DFT results

When Ti2PdSi2 in C2/m, monoclinic is calculated with DFT (r2SCAN), the L* is 76, the CIE a* is 0.00, the color parameter b* is 3 and the metric chroma C*_ab is 3.
When Pd9SnBi2 in P4/mmm, tetragonal is calculated with DFT (r2SCAN), the L* is 85, the CIE a* is 1, the color parameter b* is 1 and the metric chroma C*_ab is 1.
We ran DFT (r2SCAN) on Ca3Ag3Au in R-3, rhombohedral and found that its L* is 88, its CIE a* is -1, its color parameter b* is 4 and its metric chroma C*_ab is 4.
We ran DFT (r2SCAN) on GdNiAl in P-62m, hexagonal and found that its L* is 79, its CIE a* is -1, its color parameter b* is 2 and its metric chroma C*_ab is 2.
We ran r²SCAN+rVV10 on BaCa2Ir in Cmcm and found that its L* is 75, its CIE a* is -1, its color parameter b* is 5 and its metric chroma C*_ab is 5.
When spinel CuTi2S4 is calculated with DFT (r2SCAN), the L* is 69, the CIE a* is -7, the color parameter b* is 8 and the metric chroma C*_ab is 11.
When Ca2Ga3Si in Cm, monoclinic is calculated with DFT (r2SCAN), the L* is 76, the CIE a* is 1, the color parameter b* is -9 and the metric chroma C*_ab is 9.
When Sn4Sb3 in R-3m, rhombohedral is calculated with r²SCAN+rVV10, the L* is 94, the CIE a* is -1, the color parameter b* is -1 and the metric chroma C*_ab is 1.